Simulation summary

Q: What does r2SCAN+rVV10 give for a short-circuited Pt(111)/wurtzite AlN(0001)/Pt(111) capacitor (8 cation planes thick, fcc Pt strained to fit the film, abrupt single-domain model, with 1/3 H added for each outermost cation at its top interface, polarized away from the top interface, planes counted from the interface that the polarization points away from) (remark: not checked against measurements; an electrode reconstructed)?
A: The mean cation Bader charge q_Bader in cation plane 1 is 2.40 e, the mean cation Bader charge q_Bader in cation plane 2 is 2.40 e, the mean cation Bader charge q_Bader in cation plane 3 is 2.40 e, the mean cation Bader charge q_Bader in cation plane 4 is 2.40 e, the mean cation Bader charge q_Bader in cation plane 5 is 2.40 e and the mean cation Bader charge q_Bader in cation plane 6 is 2.40 e.

Task: estimate the r2SCAN+rVV10 result for (001)-oriented tetragonal P4mm PbTiO3 sandwiched between SrO-terminated SrRuO3(001) (bottom) and Ag(001) (top), with the electrodes shorted (17 cation planes thick, ending in TiO2, cubic perovskite SrRuO3 and fcc Ag strained to fit the film, abrupt single-domain model, polarized away from the top interface, reached by spontaneous reversal from the opposite polarity, planes counted from the interface that the polarization points away from) (remark: not checked against measurements; the top electrode is strained by up to 5.0%).
Answer: mean cation Bader charge q_Bader in cation plane 1 2.24 e, mean cation Bader charge q_Bader in cation plane 2 1.44 e, mean cation Bader charge q_Bader in cation plane 3 2.31 e, mean cation Bader charge q_Bader in cation plane 4 1.43 e, mean cation Bader charge q_Bader in cation plane 5 2.31 e and mean cation Bader charge q_Bader in cation plane 6 1.43 e

Task: estimate the r2SCAN+rVV10 result for t-PbTiO3(001) (space group P4mm) between Ru-terminated RuAl(001) electrodes in short circuit (film of 16 cation layers, bottom termination TiO2, top termination PbO, CsCl-structure RuAl electrodes matched to the film lattice, ideal abrupt interfaces, single-domain, P directed away from the bottom interface, planes numbered from the bottom interface) (remark: not checked against measurements; the electrode is strained by up to 8.0%).
Answer: mean cation Bader charge q_Bader in cation plane 1 2.21 e, mean cation Bader charge q_Bader in cation plane 2 1.43 e, mean cation Bader charge q_Bader in cation plane 3 2.29 e, mean cation Bader charge q_Bader in cation plane 4 1.43 e, mean cation Bader charge q_Bader in cation plane 5 2.29 e and mean cation Bader charge q_Bader in cation plane 6 1.43 e

Q: What does r2SCAN+rVV10 give for a wurtzite-phase Al0.67Sc0.33N (0001) layer between two grounded Ti-terminated TiN (111) contacts (8 cation planes thick, ordered alloy with zigzag chains of the rarer cation, rock-salt TiN strained to fit the film, abrupt single-domain model, polarized from bottom to top, with one N vacancy in the layer of cation plane 3 from the bottom, one per 55 Å², neutral cell, planes counted from the interface that the polarization points away from) (remark: not checked against measurements; the electrode is strained by up to 5.6%)?
A: The mean cation Bader charge q_Bader in cation plane 1 is 2.13 e, the mean cation Bader charge q_Bader in cation plane 2 is 2.21 e, the mean cation Bader charge q_Bader in cation plane 3 is 1.99 e, the mean cation Bader charge q_Bader in cation plane 4 is 2.22 e, the mean cation Bader charge q_Bader in cation plane 5 is 2.22 e and the mean cation Bader charge q_Bader in cation plane 6 is 2.22 e.

Task: estimate the r2SCAN+rVV10 result for a ferroelectric o-phase (Pca21) HfO2 (001) layer between two grounded Mo (110) contacts (8 cation planes thick, bcc Mo strained to fit the film, abrupt single-domain model, polarization counted from cubic fluorite, with 1/2 O removed and 1/2 N added for each outermost cation at its top interface, polarized away from the top interface, planes counted from the interface that the polarization points away from) (remark: not checked against measurements).
Answer: mean cation Bader charge q_Bader in cation plane 1 2.44 e, mean cation Bader charge q_Bader in cation plane 2 2.65 e, mean cation Bader charge q_Bader in cation plane 3 2.66 e, mean cation Bader charge q_Bader in cation plane 4 2.66 e, mean cation Bader charge q_Bader in cation plane 5 2.66 e and mean cation Bader charge q_Bader in cation plane 6 2.66 e

Task: estimate the r2SCAN+rVV10 result for a short-circuited LaNiO3/KNbO3/LaNiO3 (001) capacitor with a tetragonal P4mm film and LaO-terminated electrodes (17 cation planes thick, ending in NbO2, cubic perovskite LaNiO3 strained to fit the film, started as one domain, polarity named as it started, planes counted from the interface that the polarization points away from) (remark: not checked against measurements; the film split into two opposed domains, so its polarization and field are only means).
Answer: mean cation Bader charge q_Bader in cation plane 1 2.80 e, mean cation Bader charge q_Bader in cation plane 2 0.83 e, mean cation Bader charge q_Bader in cation plane 3 2.85 e, mean cation Bader charge q_Bader in cation plane 4 0.83 e, mean cation Bader charge q_Bader in cation plane 5 2.85 e and mean cation Bader charge q_Bader in cation plane 6 0.83 e